Calculated properties

[LDA] Ga2AlP2As [P-3m1], at 6 GPa: density of states within about 0.2 eV of the Fermi level = 0.410 states/eV per atom